First-principles data

4H-germanium, (0001) slab, 13.3 Å layer with hydrogen surface passivation by PET-OMAD-S (machine-learned potential) → surface energy relative to the bulk and H2 molecules 0.272 J/m²
SiSn (R-3m), (10-11) surface, 14.3 Å film, hydrogen-capped by MACE-MPA-0 (machine-learned potential) → surface energy relative to the bulk and H2 molecules 0.236 J/m²
Ge5Si (#44), (010) slab, 6.1 Å layer with hydrogen surface passivation by MACE-MPA-0 (machine-learned potential) → surface energy relative to the bulk and H2 molecules 0.329 J/m²
4H diamond (C) (P63/mmc), (0001) surface, 4.1 Å film, hydrogen-capped by r2SCAN → surface energy relative to the bulk and H2 molecules -1.001 J/m²
silicon, (001) slab, 9.6 Å layer with hydrogen surface passivation by AM05 (remark: doubtful: it includes the strain energy of another functional's geometry) → surface energy relative to the bulk and H2 molecules 0.491 J/m²
3C-SiC (F-43m), (110) surface, 15.4 Å film, hydrogen-capped by PBE → surface energy relative to the bulk and H2 molecules -0.176 J/m²
SnSi2 (I41/amd), (101) surface, 4.0 Å film, hydrogen-capped by PBE (remark: doubtful: it includes the strain energy of another functional's geometry) → surface energy relative to the bulk and H2 molecules 0.192 J/m²
Ge3Si (#115), (100) slab, 13.9 Å layer with hydrogen surface passivation by r2SCAN (remark: doubtful: it includes the strain energy of another functional's geometry) → surface energy relative to the bulk and H2 molecules 0.308 J/m²
Sn2GeSi (#160), (11-20) slab, 8.6 Å layer with hydrogen surface passivation by optB86b-vdW (remark: doubtful: it includes the strain energy of another functional's geometry) → surface energy relative to the bulk and H2 molecules 0.524 J/m²
Sn3Ge (#156), (11-20) slab, 4.5 Å layer with hydrogen surface passivation by PBE+D3(BJ) → surface energy relative to the bulk and H2 molecules 0.537 J/m²
GeSi2 (C2/m), (001) surface, 22.5 Å film, hydrogen-capped by PBE → surface energy relative to the bulk and H2 molecules 0.369 J/m²
SiGe (#12), (001) slab, 13.4 Å layer with hydrogen surface passivation by PBEsol → surface energy relative to the bulk and H2 molecules 0.382 J/m²
Si3GeSn2 (Imm2), (100) surface, 8.2 Å film, hydrogen-capped by r2SCAN → surface energy relative to the bulk and H2 molecules 0.156 J/m²
Ge2Si (#31), (100) slab, 3.9 Å layer with hydrogen surface passivation by rev-vdW-DF2 (remark: doubtful: it includes the strain energy of another functional's geometry) → surface energy relative to the bulk and H2 molecules 0.370 J/m²
Si2GeSn (#156), (11-20) slab, 6.2 Å layer with hydrogen surface passivation by PET-OMat-S (machine-learned potential) → surface energy relative to the bulk and H2 molecules 0.140 J/m²
alpha-tin, (110) slab, 9.4 Å layer with hydrogen surface passivation by PBE → surface energy relative to the bulk and H2 molecules 0.451 J/m²